Compound  Space group  Functional  Result
PtNi3  Cmmm  r2SCAN meta-GGA  Ni 3d orbital occupancy per atom 8.8; occupied Ni 3d band center relative to the Fermi level -2.24 eV; Pt 5d orbital occupancy per atom 9.0; occupied Pt 5d band center relative to the Fermi level -3.97 eV
Sr6TeSe2S3  C2/m  r2SCAN+rVV10  Te 5s orbital occupancy per atom 1.8; DOS-weighted average of E − E_VBM over occupied Te 5s states -9.57 eV; Te 5p orbital occupancy per atom 5.5; DOS-weighted average of E − E_VBM over occupied Te 5p states -1.10 eV; Se 4p orbital occupancy per atom 5.5; DOS-weighted average of E − E_VBM over occupied Se 4p states -1.39 eV
Cd4Au2Ag  R-3m  r2SCAN meta-GGA  Ag 4d orbital occupancy per atom 9.9; occupied Ag 4d band center relative to the Fermi level -5.16 eV; Au 5d orbital occupancy per atom 9.8; occupied Au 5d band center relative to the Fermi level -4.79 eV; Cd 4d orbital occupancy per atom 10; occupied Cd 4d band center relative to the Fermi level -9.27 eV
Ir2La5Ge  I4/mcm  r2SCAN meta-GGA  Ge 4s orbital occupancy per atom 1.4; occupied Ge 4s band center relative to the Fermi level -7.89 eV; Ge 4p orbital occupancy per atom 3.1; occupied Ge 4p band center relative to the Fermi level -1.65 eV
TiGaCs2Br6  Immm  r2SCAN+U+rVV10  Cs 5p orbital occupancy per atom 6.0; DOS-weighted average of E − E_VBM over occupied Cs 5p states -7.68 eV; Ga 4s orbital occupancy per atom 1.9; DOS-weighted average of E − E_VBM over occupied Ga 4s states -3.01 eV; Ga 4p orbital occupancy per atom 1.1; Ti 3d orbital occupancy per atom 2.5
MnNiZnTe3  P2_1/m  r2SCAN+rVV10  Zn 3d orbital occupancy per atom 10; occupied Zn 3d band center relative to the Fermi level -7.46 eV; Ni 3d orbital occupancy per atom 8.9; occupied Ni 3d band center relative to the Fermi level -2.12 eV; Mn 3d orbital occupancy per atom 5.5; occupied Mn 3d band center relative to the Fermi level -3.28 eV
Mo6BaSe6  P-6  r2SCAN meta-GGA  Ba 5p orbital occupancy per atom 6.0; occupied Ba 5p band center relative to the Fermi level -14.43 eV; Mo 4d orbital occupancy per atom 5.2; occupied Mo 4d band center relative to the Fermi level -3.19 eV; Se 4p orbital occupancy per atom 4.6; occupied Se 4p band center relative to the Fermi level -3.97 eV
Ni2Ti2La  I4/mmm  r2SCAN meta-GGA  La 5d orbital occupancy per atom 2.6; occupied La 5d band center relative to the Fermi level -1.99 eV; La 4f orbital occupancy per atom 0.2; occupied La 4f band center relative to the Fermi level -1.66 eV; Ti 3d orbital occupancy per atom 2.9; occupied Ti 3d band center relative to the Fermi level -1.82 eV
Zn2PdMg3Y3  P-62m  r2SCAN meta-GGA  Y 4d orbital occupancy per atom 2.4; occupied Y 4d band center relative to the Fermi level -1.43 eV; Pd 4d orbital occupancy per atom 9.5; occupied Pd 4d band center relative to the Fermi level -3.22 eV; Zn 3d orbital occupancy per atom 9.9; occupied Zn 3d band center relative to the Fermi level -7.11 eV
Ti(SeO3)2  R3  r2SCAN+rVV10  Ti 3d orbital occupancy per atom 2.0; DOS-weighted average of E − E_VBM over occupied Ti 3d states -3.82 eV; Se 4p orbital occupancy per atom 2.1; DOS-weighted average of E − E_VBM over occupied Se 4p states -5.18 eV; O 2p orbital occupancy per atom 4.8; DOS-weighted average of E − E_VBM over occupied O 2p states -3.03 eV
Ni5Mg7La  Imm2  r2SCAN meta-GGA  La 5d orbital occupancy per atom 3.1; occupied La 5d band center relative to the Fermi level -2.02 eV; La 4f orbital occupancy per atom 0.2; occupied La 4f band center relative to the Fermi level -1.49 eV; Ni 3d orbital occupancy per atom 9.0; occupied Ni 3d band center relative to the Fermi level -1.53 eV
UI2Cl  Cmcm  r2SCAN+rVV10  U 6d orbital occupancy per atom 1.9; U 5f orbital occupancy per atom 3.2; DOS-weighted average of E − E_VBM over occupied U 5f states -0.44 eV; I 5p orbital occupancy per atom 5.2; DOS-weighted average of E − E_VBM over occupied I 5p states -3.53 eV; Cl 3p orbital occupancy per atom 5.3
Zn9AgCo2  P4/mmm  r2SCAN meta-GGA  Co 3d orbital occupancy per atom 8.1; occupied Co 3d band center relative to the Fermi level -2.00 eV; Ag 4d orbital occupancy per atom 9.8; occupied Ag 4d band center relative to the Fermi level -5.78 eV; Zn 3d orbital occupancy per atom 10; occupied Zn 3d band center relative to the Fermi level -7.91 eV
AgNa2As  Cmcm  r2SCAN meta-GGA  Ag 4d orbital occupancy per atom 9.8; DOS-weighted average of E − E_VBM over occupied Ag 4d states -4.38 eV; As 4s orbital occupancy per atom 1.8; DOS-weighted average of E − E_VBM over occupied As 4s states -9.98 eV; As 4p orbital occupancy per atom 4.5; DOS-weighted average of E − E_VBM over occupied As 4p states -1.46 eV
CuNi2Fe  P4/mmm  r2SCAN meta-GGA  Fe 3d orbital occupancy per atom 6.7; occupied Fe 3d band center relative to the Fermi level -3.09 eV; Ni 3d orbital occupancy per atom 8.9; occupied Ni 3d band center relative to the Fermi level -1.99 eV; Cu 3d orbital occupancy per atom 9.8; occupied Cu 3d band center relative to the Fermi level -2.95 eV
AuBiPb2Te2S3  Pmmn  r2SCAN+rVV10  Pb 6s orbital occupancy per atom 1.9; occupied Pb 6s band center relative to the Fermi level -7.68 eV; Pb 6p orbital occupancy per atom 1.6; Bi 6s orbital occupancy per atom 1.9; occupied Bi 6s band center relative to the Fermi level -10.93 eV; Bi 6p orbital occupancy per atom 2.2